Calculated properties

According to LAK, ZrTi₂N₃ (space group C2/c, no. 15) (remark: doubtful: it includes the strain energy of another functional's geometry) has a formation energy per atom of -1.8 eV atom⁻¹.